Q: What does ωB97M-V/SMD//B3LYP-D4 give for the aqueous oxidation of the Ge-Si bond of Ge(OH)3-SiH3 (a cluster model of SiGe) by H2O2 with NH3 (3 further explicit waters, etchant at 1 mol/L, its parts already together, multistep oxidation) (remark: this method missed its lab check; ωB97M-V's barriers for Ge and SiGe are far above those from measured etch rates)?
A: The gas-phase electronic component of the free-energy barrier at 25 °C is 116.0 kJ mol⁻¹, the implicit solvation term in ΔG‡ (25 °C) is -43.4 kJ mol⁻¹, the ZPE contribution to ΔG‡ at 25 °C is -7.4 kJ mol⁻¹, the thermal enthalpy component of the free energy barrier at 25 °C is 1.3 kJ mol⁻¹ and the contribution of the entropy of activation to ΔG‡ at 25 °C (−TΔS‡) is -2.0 kJ mol⁻¹.

Q: What does r2SCAN+rVV10 on rescaled r2SCAN geometries give for Cl trapped at a vacancy of Co in CoSi (P213) (remark: not checked against measurements; the small cell strains the interstitial, raising its energy)?
A: The log10 of the vacancy concentration per host atom required to trap 50% of the Cl at 100 °C is -51.8, the log10 of the vacancy concentration per host atom required to trap 50% of the Cl at 400 °C is -29.1 and the log10 of the vacancy concentration per host atom required to trap 50% of the Cl at 800 °C is -18.6.

Task: estimate the rev-vdW-DF2 result for the ALD surface step RhF<sub>6</sub>* + H* → RhF<sub>5</sub>* + HF* on Rh(111) with 9.9 nm⁻² of preadsorbed H (1.01 nm² cell) (remark: the barrier may be too low, as DFT didn't follow the whole path; DFT didn't follow the whole path).
Answer: Rh–F distance in the transition state, breaking bond 2.07 Å, F···H distance in the TS geometry (bond making) 1.28 Å, magnitude of the TS imaginary frequency with the slab atoms held fixed 822 1/cm, net Bader charge of the adsorbate at the transition state -0.99 e and E<sub>ZPE</sub>(TS) − E<sub>ZPE</sub>(IS) -0.08 eV

Q: What does r2SCAN on PBEsol geometries give for W<sub>48</sub>B<sub>12</sub>N<sub>40</sub> with an amorphous structure (melt-quenched) (remark: some light atoms bonded to each other; not fully relaxed; a learned potential made the glass)?
A: The approximate W contribution to the projected density of states at the Fermi level is 88 %, the approximate B contribution to the projected density of states at the Fermi level is 2 % and the approximate N contribution to the projected density of states at the Fermi level is 10 %.

Task: estimate the DFT-HSE06 result for the Li-Ga pair (Li<sub>i</sub>–Ga<sub>Si</sub>) in alpha-quartz SiO<sub>2</sub> (charge -1, spin 1/2, about C1 symmetry, nucleus: O with 1 Si at 1.58 Å, 1 Li at 1.82 Å and 1 Ga at 2.01 Å, 2.01 Å from the atom with the most spin) (remark: this charge is never the stable one).
Answer: ¹⁷O A-tensor eigenvalue of smallest magnitude -30.3 MHz, oxygen-17 hyperfine interaction tensor eigenvalue with the middle absolute value -30.5 MHz, ¹⁷O HFC principal value A<sub>ii</sub> (greatest in magnitude) -34.6 MHz and core correction A<sub>1c</sub> to the ¹⁷O Fermi-contact hyperfine coupling 0.25 MHz

Task: estimate the r2SCAN+rVV10//rev-vdW-DF2 result for the surface reaction Mo(NH<sub>2</sub>)(HI)I<sub>2</sub>(ads) → Mo(NH<sub>2</sub>)I<sub>2</sub>(ads) + HI(ads) on Mo/N-terminated β-Mo<sub>2</sub>N(001) (remark: this method puts whole depositions too far uphill; close to its periodic image, so may depend on the cell's size; the program warned about an electronic state).
Answer: surface reaction energy ΔE, each adsorbate in its own cell -0.31 eV

Q: What does DFT-PBEsol give for the band of the Si-H stretch of SiH bonded to three Si (the higher in wavenumber of 2 such; one mode per cell) at the reacting site after the step Si-H* + Hf(MeCp)2Me(OMe) → Si-Hf(MeCp)2(OMe)* + CH4 on hydrogen-terminated silicon (100)-(2×1) with one hydrogen atom at each end of every dimer (1.2 nm² cell) (remark: not checked against measurements; the product may have lower forms)?
A: The infrared intensity I<sub>⊥</sub> (per cell, field perpendicular to the surface plane) is 6.1 km/mol.

Q: What does RPBE//r2SCAN+rVV10 give for the reaction O-H* + Al(iBu)3 → O-Al(iBu)2* + isobutane (first ligand exchange) on α-Al<sub>2</sub>O<sub>3</sub>(0001) hydroxylated to 15.3 bridging OH/nm² (1.37 nm² cell) (remark: not checked against measurements)?
A: The E(pre-reaction complex) − E(surface) − E(gas-phase reactant) is 0.58 eV, the E(separated products) − E(separated reactants) is -1.48 eV, the ΔE from infinitely separated reactants to infinitely separated products for the best of the sites tested is -1.60 eV, the ΔE<sub>rxn</sub> from separated reactants to products still adsorbed on the surface is -1.22 eV and the ΔE for desorption of the volatile product is -0.26 eV.

Task: estimate the optB86b-vdW result for R-type (parallel) bilayer GaSe with the stacking sequence AbbA BccB (at -2% biaxial strain, sites lettered from the bottom, anions in capitals) (remark: not checked against measurements).
Answer: VBM relative to the vacuum level above -5.748 eV and CBM vs. vacuum (top surface) -3.869 eV

Task: estimate the r2SCAN+rVV10 result for CH<sub>4</sub>/W<sub>2</sub>N(001) (clean surface, tetragonal β-Mo<sub>2</sub>N-type phase) (coverage 0.68 per nm², intact) (remark: the surface is metastable, as it has a lower form).
Answer: shortest bond from adsorbate H to surface W 2.41 Å and largest-magnitude change in C-H bond length on adsorption (signed) 0.011 Å

Task: estimate the DD-PBE0 on HSE06 geometries result for the F-Al pair (F<sub>i</sub>–Al<sub>Ga</sub>) in wurtzite GaN (P6<sub>3</sub>mc) (charge 0, spin 1/2, about Cs symmetry, nucleus: Ga with 4 N at 1.88 to 1.95 Å, 1.88 Å from the atom with the most spin) (remark: this charge is never the stable one; the isotropic part lacks core polarization).
Answer: A<sub>iso</sub>(⁶⁹Ga) -101 MHz and anisotropic part (A∥ − a<sub>iso</sub>)/2 of the ⁶⁹Ga hyperfine interaction 1.52 MHz

Task: estimate the transition-state theory on HSE06-D3(BJ)//r2SCAN+rVV10 result for the reaction N-H* + SiH3Cl → N-SiH3* + HCl (first ligand exchange) on β-Si<sub>3</sub>N<sub>4</sub>(0001) with NH<sub>2</sub> at 6.0 × 10¹⁴ cm⁻² and NH at 6.0 × 10¹⁴ cm⁻² (1.50 nm² cell) (remark: r2SCAN+rVV10 missed its lab check on barriers; the products lie above the transition state).
Answer: log10 k (s⁻¹) from an intermediate, T = 300 °C 8.7 and log10 k (s⁻¹) from an intermediate, T = 400 °C 9.3